First-principles data

NTa in P6_3mc, No. 186, 8 GPa by r2SCAN+SOC (remark: doubtful) => average vF 2.820 10⁵ m/s
AlIr4LiO8 in F-43m, No. 216 by MACE-MPA-0 (machine-learned potential) (remark: without LO-TO splitting) => highest optical phonon frequency at Γ 576 cm-1
hexagonal CdS by GW (G0W0 from PBEsol) => calculated direct gap Eg,dir 1.985 eV; vs lab value: band gap = 2.42 eV (wurtzite, at Γ)
ordered Sn0.5Ge0.5O2 in Cmmm, No. 65 by rigid-ion Morse (force field) (remark: without LO-TO splitting) => highest optical phonon frequency at Γ 917 cm-1
BaGdZn in Pnma, No. 62 by PBE+U => heat of formation 0.0 eV per atom
TiNi in P-6m2, on the lattice of TiCu by AM05 => electronic density of states near the Fermi level (within about 0.2 eV) 1.626 states/eV per atom, average vF 2.459 10⁵ m/s, max. atomic spin moment ms 0.000 μ_B
V2S5 in Pmmn, at 1.5 GPa by DFT-LDA => calculated direct gap Eg,dir 0.521 eV
AsGa in Fm-3m, No. 225, at the lattice parameters of InAs by DFT-LDA => electronic density of states near the Fermi level (within about 0.2 eV) 0.731 states/eV per atom, average vF 8.313 10⁵ m/s
Cs2NO6P in Pm, No. 6, under biaxial strain of -1% in the (100) plane by DFT (PBEsol) => volume 22 Å3/atom
CaCuO2 in P4/mmm by r2SCAN+rVV10 => electronic density of states near the Fermi level (within about 0.2 eV) 0.178 states/eV per atom, average vF 6.678 10⁵ m/s
Mo2SeTe3 in P3m1 by optB88-vdW => heat of formation -0.3 eV per atom
ordered Sn0.1Ge0.9 in R3m, No. 160, ε_[1-100] = -2.4%, uniaxial by DFT (PBEsol) => lattice constant c 50.24 Å, density ρ 5.406 g cm⁻³, mean nearest-neighbour distance 2.466 Å, minimum first-shell distance around Ge 2.445 Å, distance from germanium to the furthest atom in its first coordination sphere 2.639 Å
wurtzite OZn, under biaxial strain of +1.5% in the (0001) plane by DFT (PBEsol) => (0001) out-of-plane strain -1.588 %
CuNiS2Se2 in P2/m, No. 10 by DFT (PBE) => calculated energy band gap 0.0 eV
CsLiNb2O6 in P4/mmm by r2SCAN meta-GGA => heat of formation -2.5 eV per atom
HfZrGe4Si2O16 in C2/m by HSE06@PBE => calculated direct gap Eg,dir 3.675 eV